Computed values

## Li₂CdTl (F-43m), (110) slab, 4.8 Å film
r2SCAN+D4 results
density of states within about 0.2 eV of the Fermi energy: 0.344 states/eV per atom

## Pt2Sn3 (R-3c), (11-20) surface, 10.2 Å film
hybrid DFT (HSE06) results
density of states within about 0.2 eV of the Fermi energy: 0.375 states/eV per atom

## Ti₂NbB₄ (Immm), (100) slab, 7.6 Å film
v2-sregTM results
density of states within about 0.2 eV of the Fermi energy: 0.501 states/eV per atom

## Y₃CuAl₅ (P-62m)
DFT (r2SCAN) results
density of states within about 0.2 eV of the Fermi energy: 0.388 states/eV per atom

## Zr3Rh2PdAl3 (P-62m), (10-10) surface, 6.2 Å film
rev-vdW-DF2 results
density of states within about 0.2 eV of the Fermi energy: 0.986 states/eV per atom

## Pt₅Cu₆Zn (Immm), (001) slab, 17.1 Å film
DFT-PBEsol results
density of states within about 0.2 eV of the Fermi energy: 0.520 states/eV per atom

## YPd₂Si₂, (100) thin film, about 8 Å thick
optB86b-vdW results
remark: doubtful
density of states within about 0.2 eV of the Fermi energy: 0.588 states/eV per atom

## Zr₂TaGe₆ (C222), (001) slab, 20.8 Å film
hybrid DFT (HSE06) results
density of states within about 0.2 eV of the Fermi energy: 0.288 states/eV per atom

## ordered CaZnSi₀.₅Ge₀.₅ (P-6m2)
HSEsol results
density of states within about 0.2 eV of the Fermi energy: 0.137 states/eV per atom

## SrLa₄Pt₄ (I4/m), (100) slab, 9.5 Å film
hybrid DFT (HSE06) results
density of states within about 0.2 eV of the Fermi energy: 0.531 states/eV per atom

## Ti₅Ta (P-62m), (10-10) slab, 13.0 Å film
DFT-PBEsol results
density of states within about 0.2 eV of the Fermi energy: 1.567 states/eV per atom

## La₆AlSb₂ (P-62m), (10-10) slab, 22.0 Å film
DFT (r2SCAN) results
density of states within about 0.2 eV of the Fermi energy: 1.312 states/eV per atom

## WCo₄Al (P-3m1), (10-10) slab, 8.0 Å film
WC results
density of states within about 0.2 eV of the Fermi energy: 1.431 states/eV per atom
degree of spin polarisation around E_F: -38.67 %
largest local magnetic moment (spin contribution): 1.513 Bohr magnetons

## lacunar spinel Ti₄GaS₈, (001) slab, 9.8 Å film
DFT (r2SCAN) results
density of states within about 0.2 eV of the Fermi energy: 0.488 states/eV per atom

## Y₂RhNiAl (Imm2), (100) slab, 4.1 Å film
DFT (LDA) results
remark: doubtful
density of states within about 0.2 eV of the Fermi energy: 0.786 states/eV per atom

## U₂Co₂Sn (P4/mbm), (100) slab, 3.6 Å film
DFT-PBEsol results
density of states within about 0.2 eV of the Fermi energy: 2.425 states/eV per atom
degree of spin polarisation around E_F: 62.19 %
largest local magnetic moment (spin contribution): 2.167 Bohr magnetons

## V3Ag2 (I4/mmm)
DFT-PBEsol results
density of states within about 0.2 eV of the Fermi energy: 0.800 states/eV per atom
shear modulus (VRH average): 50.20 GPa
Young's modulus (Voigt–Reuss–Hill average): 135.8 GPa
C11: 244.4 GPa
C12: 110.8 GPa
C13: 131.8 GPa

## Ti₂Ag₃ (P4/nmm), (110) slab, 9.4 Å film
rMS-RPBEl results
density of states within about 0.2 eV of the Fermi energy: 0.657 states/eV per atom
degree of spin polarisation around E_F: 7.35 %
largest local magnetic moment (spin contribution): 1.258 Bohr magnetons

## HfNiSi₂ (P4/nmm), (100) slab, 14.6 Å film
DFT (r2SCAN) results
density of states within about 0.2 eV of the Fermi energy: 0.529 states/eV per atom

## Au₂Ag (I4/mmm)
optB86b-vdW results
density of states within about 0.2 eV of the Fermi energy: 0.308 states/eV per atom
average electron speed at the Fermi level: 10.86 10⁵ m/s

## ordered NbW₀.₅Mo₀.₅ (P4/mmm), (110) slab, 4.5 Å film
DFT (r2SCAN) results
remark: doubtful
density of states within about 0.2 eV of the Fermi energy: 1.457 states/eV per atom

## SrY2S3 (P-3m1)
r2SCAN+SOC results
density of states within about 0.2 eV of the Fermi energy: 0.319 states/eV per atom

## Sc₂N (I4₁/amd), (001) slab, 11.8 Å film
DFT (r2SCAN) results
density of states within about 0.2 eV of the Fermi energy: 0.963 states/eV per atom

## Y₆C₂NTe₃, (010) thin film, about 11 Å thick ({11-20} on the underlying hexagonal axes), with Se for the outermost Te
mBEEF results
density of states within about 0.2 eV of the Fermi energy: 0.453 states/eV per atom

## Ta₂MnFe (Fm-3m), (110) slab, 4.3 Å film
mBEEF results
density of states within about 0.2 eV of the Fermi energy: 0.871 states/eV per atom
degree of spin polarisation around E_F: -27.16 %
largest local magnetic moment (spin contribution): 2.829 Bohr magnetons

## Ta5Cu (C2/m)
r2SCAN+SOC results
density of states within about 0.2 eV of the Fermi energy: 0.816 states/eV per atom

## Co₂Ni₇ (P-31m)
DFT-PBEsol results
density of states within about 0.2 eV of the Fermi energy: 1.233 states/eV per atom
degree of spin polarisation around E_F: -75.26 %
shear modulus (VRH average): 117.8 GPa
Young's modulus (Voigt–Reuss–Hill average): 302.4 GPa
C11: 418.5 GPa
C12: 154.6 GPa

## HfMn₂ (P6₃/mmc), (10-10) slab, 4.2 Å film
DFT-PBEsol results
density of states within about 0.2 eV of the Fermi energy: 1.274 states/eV per atom
degree of spin polarisation around E_F: 14.48 %
largest local magnetic moment (spin contribution): 3.156 Bohr magnetons

## BaPd2P4 (I4/mmm)
DFT-PBEsol results
density of states within about 0.2 eV of the Fermi energy: 0.282 states/eV per atom

## Y₃Pd₂Sn₃ (P-62m), (10-10) slab, 13.1 Å film
hybrid DFT (HSE06) results
remark: doubtful
density of states within about 0.2 eV of the Fermi energy: 0.520 states/eV per atom

## Pd3S2 (R32), (10-11) surface, 17.5 Å film
optB88-vdW results
density of states within about 0.2 eV of the Fermi energy: 0.406 states/eV per atom

## Cu₂Al₃ (P-3m1)
r2SCAN+D4 results
density of states within about 0.2 eV of the Fermi energy: 0.209 states/eV per atom